Simulation summary

When a neutral copper vacancy (V_Cu) (site 3 of 3) in RuCu3Al6 (P3m1, #156) (40-atom simulation cell, with respect to the elemental phases) is calculated with DFT-r2SCAN, the formation energy is 1.59 eV.
We ran DFT-r2SCAN on Ba2Pd6AuB (R-3m, #166) and found that its lattice constant a is 5.895 Å and its lattice constant c is 19.97 Å.